crystal & case & method & remark & saddle-point energy relative to the isolated reactants [eV] & energy barrier with respect to the adsorbed state [eV] & transition-state destabilization by the inhibitor (positive if raised), inhibited minus uninhibited surface at their respective best sites [eV] \\
\hline
amorphous SiO2 with 4.1×10¹⁴ OH/cm² & reaction Mo(CO)6 → Mo(CO)5* + CO at a full inhibitor layer of 2,2,6,6-tetramethyl-3,5-heptanedione (enol) (bound by Hthd + OH* → C11H19O2* + H2O; 1.4 per nm²), less one molecule per cell,, 1.45 nm² cell & ωB97M-V//r²SCAN+rVV10 & not checked against measurements; from a constrained structure, not a true saddle; one patch of a glass that a learned potential made; the slab has a lower form & 0.62 & 1.51 & 0.40 \\